Simulation summary

amorphous In-Ga-Zn oxide (In:Ga:Zn = 1:3:2), O atom (neighbours Ga at 1.89 Å (which has 4 O), Zn at 1.93 Å (3 O), Ga at 1.96 Å (5 O); 2.99 Å from the defect) at an O vacancy (charge 0; the missing O was bonded to 2 Ga and 1 Zn; nearest metals Ga at 1.5 Å, Ga at 1.6 Å, Zn at 1.9 Å, Ga at 3.5 Å and Zn at 3.5 Å) by r²SCAN (remark: such values missed their lab check; a learned potential made the glass) => quadrupole coupling C_Q of ¹⁷O 5.01 MHz, field-gradient asymmetry η 0.22
amorphous InZnO_x (In/Zn = 5/1), O atom (bonded to 2 In and 2 Zn; 2.97 Å from the defect) at an O vacancy holding one H (charge -1; as H on metal; the missing O was bonded to 3 In; nearest metals In at 1.7 Å, In at 2.0 Å, In at 2.3 Å, In at 2.9 Å and Zn at 3.4 Å) by r²SCAN (remark: such values missed their lab check; a learned potential made the glass; the structure isn't a minimum in HSE06; it may ionize in a larger cell; metals trap two of the electrons, and in HSE06 such forms are almost never as stable as charge +1) => quadrupole coupling C_Q of ¹⁷O 2.33 MHz, field-gradient asymmetry η 0.67
amorphous In-Ga-Zn oxide (In:Ga:Zn = 2:1:3), O atom (bonded to 2 In and 2 Zn at 2.00 to 2.26 Å), defect-free, quenched sample 4 by r2SCAN with semicore states (remark: such values missed their lab check; a learned potential made the glass) => quadrupole coupling C_Q of ¹⁷O 2.33 MHz
amorphous InGaO_x (In/Ga = 1/2), O atom (bonded to 1 In and 2 Ga; 3.10 Å from the defect) at an O vacancy (charge +2; the missing O was bonded to 3 Ga; nearest metals Ga at 1.8 Å, Ga at 2.1 Å, Ga at 2.8 Å, In at 3.1 Å and Ga at 3.5 Å) by LAK on r2SCAN geometries (remark: such values missed their lab check; a learned potential made the glass) => quadrupole coupling C_Q of ¹⁷O 5.37 MHz
amorphous InGaZnO_x (In/Ga/Zn molar ratio 1/4/1), O atom (bonded to 1 Ga and 2 Zn at 1.78 to 2.02 Å), quenched structure 5, no defects by r2SCAN with semicore states (remark: such values missed their lab check; a learned potential made the glass) => quadrupole coupling C_Q of ¹⁷O 5.24 MHz
amorphous InGaO_x (In/Ga = 1/5), O atom (bonded to 1 In and 2 Ga; to 1 In and 3 Ga without the defect; 3.28 Å from the defect) at interstitial H (charge +1; as a hydroxyl; nearest metals Ga at 2.4 Å, Ga at 2.6 Å, Ga at 2.9 Å, Ga at 2.9 Å and In at 3.1 Å) by r²SCAN (remark: such values missed their lab check; a learned potential made the glass; includes a lasting rearrangement of the glass) => quadrupole coupling C_Q of ¹⁷O 3.72 MHz, field-gradient asymmetry η 0.68
amorphous In-Ga-Zn oxide (In:Ga:Zn = 3:2:1), O atom (bonded to 1 In and 3 Ga; to 3 Ga without the defect; 2.62 Å from the defect) at an O vacancy holding two H (charge +2; as one H on metal and a hydroxyl; the missing O was bonded to 2 In, 1 Ga and 1 Zn; nearest metals Zn at 1.8 Å, Ga at 1.9 Å, In at 2.8 Å, In at 2.8 Å and In at 3.2 Å) by LAK on r2SCAN geometries (remark: such values missed their lab check; a learned potential made the glass; the sign means little, as η is near 1) => quadrupole coupling C_Q of ¹⁷O 3.66 MHz
amorphous InGaO_x (In/Ga = 3/1), O atom (bonded to 2 In and 1 Ga; 2.60 Å from the defect) at an O vacancy (charge +2; the missing O was bonded to 2 In and 2 Ga; nearest metals Ga at 2.2 Å, Ga at 2.3 Å, In at 2.3 Å, In at 2.4 Å and Ga at 3.6 Å) by HSE06 on r2SCAN geometries (remark: such values missed their lab check; a learned potential made the glass) => quadrupole coupling C_Q of ¹⁷O 4.91 MHz